Simulation summary

(101) surface of α-cristobalite SiO2 at a coverage of 4.9 OCH3 nm⁻², reaction OMe* + MoOCl4 → Cl* + MoOCl3(OMe), 1.63 nm² cell
functional: r2SCAN+rVV10
length of the new Cl-Si bond in the product: 2.03 Å